Simulation summary

According to PBEsol, the band of the Si-H stretch of SiH bonded to three Si (2 modes per cell) at the reacting site before the step Cl* + H* → HCl(g) (at two bonded surface atoms (Ge-Cl and Ge-H)) on Si(110) surface with all other sites capped by H (A_cell = 1.3 nm²) has a harmonic wavenumber (intensity-weighted mean) of 2109 cm-1.

At the harmonic transition-state theory on r²SCAN+rVV10//rev-vdW-DF2 level, CCH₂CHC* + O* -> CCHCHC* + OH* on Ir (111) (remark: the same calculation in rev-vdW-DF2 missed its lab check on barriers) shows a log10 of the forward rate constant in s⁻¹ (200 °C, per site at unit coverages) of -2.4, a log10 of the forward rate constant in s⁻¹ (300 °C, per site at unit coverages) of 0.4, a log10 of the forward rate constant in s⁻¹ (400 °C, per site at unit coverages) of 2.3 and a log10 of the backward rate constant in s⁻¹ (300 °C, per site at unit coverages) of 0.5.